When holes in glaserite-type K₃ErV₂O₈ (P-3m1, #164) is calculated with HSE06, the S (600 K, doping 1e+18 cm⁻³) is 821 μV K⁻¹, the S (600 K, doping 1e+19 cm⁻³) is 622 μV K⁻¹, the S (600 K, doping 1e+20 cm⁻³) is 424 μV K⁻¹ and the S (600 K, doping 1e+21 cm⁻³) is 226 μV K⁻¹. We ran HSE06+SOC on holes in indium monoxide (InO) (I4/mmm, #139) and found that its S (600 K, doping 1e+18 cm⁻³) is 613 μV K⁻¹, its S (600 K, doping 1e+19 cm⁻³) is 415 μV K⁻¹, its S (600 K, doping 1e+20 cm⁻³) is 222 μV K⁻¹ and its S (600 K, doping 1e+21 cm⁻³) is 68 μV K⁻¹. We ran r²SCAN+SOC on holes in Rb₂ScSi₄O₁₀F (I4/m, #87) and found that its S (600 K, doping 1e+18 cm⁻³) is 751 μV K⁻¹, its S (600 K, doping 1e+19 cm⁻³) is 553 μV K⁻¹, its S (600 K, doping 1e+20 cm⁻³) is 354 μV K⁻¹ and its S (600 K, doping 1e+21 cm⁻³) is 154 μV K⁻¹. When holes in stillwellite-type barium borophosphate is calculated with r²SCAN+SOC, the S (600 K, doping 1e+18 cm⁻³) is 700 μV K⁻¹, the S (600 K, doping 1e+19 cm⁻³) is 501 μV K⁻¹, the S (600 K, doping 1e+20 cm⁻³) is 304 μV K⁻¹ and the S (600 K, doping 1e+21 cm⁻³) is 110 μV K⁻¹.